Calculated properties

Q: What does HSE06 on r2SCAN geometries give for a Ga atom (bonded to 4 O; 3.44 Å from the defect) at interstitial H (charge -1; as a hydroxyl; nearest metals Ga at 2.5 Å, Zn at 2.5 Å, Ga at 2.6 Å, In at 3.0 Å and Zn at 3.4 Å) in amorphous In-Ga-Zn oxide (In:Ga:Zn = 1:3:2) (remark: such values missed their lab check; a learned potential made the glass; metals trap two of the electrons, and in HSE06 such forms are almost never as stable as charge +1)?
A: The quadrupole coupling C_Q of ⁷¹Ga is -13.6 MHz.

Q: What does harmonic transition-state theory on RPBE//rev-vdW-DF2 give for the decomposition of adsorbed SiCl3OC(CH3)(CHC(CH3)(O)) to adsorbed acetylacetonate and adsorbed SiCl3 on the silicon-terminated (111) surface of CoSi2 (acac: acetylacetonate) (remark: DFT didn't follow the whole path)?
A: The log10 of the backward rate constant in s⁻¹ (300 °C, per site at unit coverages) is -9.3 and the log10 of the reaction probability per collision from the gas (300 °C) is -26.1.

Task: estimate the RPBE on r2SCAN+rVV10 geometries result for Bi adatom on a free-standing 1H-MoTe2 monolayer containing a single top-layer Te vacancy (remark: not checked against measurements).
Answer: barrier to pass through the sheet from where it lands (from above) 5.34 eV and barrier to pass through the sheet from where it lands (from below) 2.32 eV

Q: What does optB88-vdW//r2SCAN+rVV10 give for the reaction O-[C3H9Si]* + Mo(NMe2)4 → O-Mo(NMe2)3* + [C3H9Si]NMe2 (Mo(NMe2)4 = tetrakis(dimethylamido)molybdenum) at a full inhibitor layer of (dimethylamino)trimethylsilane (bound by SiMe3(NMe2) + H* → SiC3H9* + C2H7N; 2.7 per nm²) on OH-terminated amorphous Al2O3 (7.2 OH nm⁻²) (1.11 nm² periodic slab model) (remark: not checked against measurements; one patch of a glass that a learned potential made; the slab has a lower form)?
A: The transition-state energy (relative to the separated reactants) is 1.42 eV, the activation barrier (from the adsorbed state) is 2.36 eV, the reaction energy (from the separated reactants to the adsorbed products) is 1.09 eV and the reaction energy (from the separated reactants to the separated products) is 0.31 eV.